Simulation summary

Task: estimate the r2SCAN+rVV10 result for the reaction [C6H5N]H* + Ru(EtCp)2 → [C6H5N]Ru(EtCp)* + EtCpH (Ru(EtCp)2 = bis(ethylcyclopentadienyl)ruthenium) at a full inhibitor layer of aniline (bound by aniline → C6H6N* + ½ H2; 2.0 per nm²) on clean cobalt (0001) surface (lateral cell area: 1.47 nm²).
Answer: transition-state H–C distance (reacting atoms) 1.24 Å, transition-state Ru–N distance (reacting atoms) 2.02 Å, transition-state N–H distance (reacting atoms) 1.50 Å, minimum reacting Ru-C separation at the transition state among 5 2.16 Å and longest reacting Ru–C bond distance in the transition-state structure, of 5 3.01 Å

Task: estimate the RPBE//rev-vdW-DF2 result for the reaction Ni(CH2CHCH2)(Cp)* → Ni(CH2CHCH2)* + (Cp)* on Ni-terminated δ-Ni2Si(100) (axes b < a < c) (remark: the saddle has no imaginary mode on a rigid slab).
Answer: transition-state energy relative to the adsorbed reactant 0.19 eV and transition-state energy relative to the gas-phase reactant -1.10 eV